Computed values

Compound; Symmetry; Method; Theoretical band gap [eV]
Ag2 Mo3 O1 Se6; P6̄2m; HSE06; 0.00